Compound; System; Functional; Force opposing the fragment's departure at 10.35 fs [eV/Å]; Force opposing the fragment's departure at 22.14 fs [eV/Å]; Force opposing the fragment's departure at 35.44 fs [eV/Å]; Force opposing the fragment's departure at 48.32 fs [eV/Å]; Force opposing the fragment's departure at 67.9 fs [eV/Å]; Force opposing the fragment's departure at 95.57 fs [eV/Å]
F-exchanged hydroxylated monoclinic HfO2(-111) slab with 2.3 terminal and 2.3 bridging OH nm⁻² and 4.6 F nm⁻² in place of OH; recoil ejection of Hf from the surface, kick along the outward normal to the Hf atom, which has 5 Hf-O and 2 Hf-F bonds to the surface and lies 1.19 Å below the highest atom, 1.31 nm² cell at 0 K, one trajectory after a recoil of 22.85 eV, the departing fragment being the kicked atoms with any ligands that hung on them, less any that have broken away; r2SCAN molecular dynamics; 6.18; 7.97; 8.23; 8.53; 7.77; 2.30